compound	case	theory	remark	lower bound on log10 of the ratio of the uptake rate on Cl-terminated SiGe to that on SiO$_{2}$ at 400 °C	lower bound on log10 of the ratio of the uptake rate on Cl-terminated SiGe to that on SiO$_{2}$ at 500 °C	lower bound on log10 of the ratio of the uptake rate on Cl-terminated SiGe to that on SiO$_{2}$ at 600 °C	upper bound on the base-10 logarithm of the ratio of the uptake rate on chlorine-passivated SiGe to that on SiO$_{2}$ at 400 °C	upper bound on the base-10 logarithm of the ratio of the uptake rate on chlorine-passivated SiGe to that on SiO$_{2}$ at 500 °C	upper bound on the base-10 logarithm of the ratio of the uptake rate on chlorine-passivated SiGe to that on SiO$_{2}$ at 600 °C
Si0.5Ge0.5(100)-(2×1), with one Cl on each dimer atom versus amorphous SiO2 with 4.1 OH per nm²	initial uptake of methylsilane with no inhibitor, precursor at 10 Pa	transition-state theory on ωB97M-V//r2SCAN+rVV10 (no better than guessing on published processes)	r2SCAN+rVV10 missed its lab check on sticking probabilities; first steps on ideal surfaces, not a film's selectivity; one patch of a glass that a learned potential made; the limits are for a further step that takes 1 s or no time; the slab has a lower form; this approach missed its lab check on selectivity	-6.4	-7.2	-7.9	1.6	1.5	1.4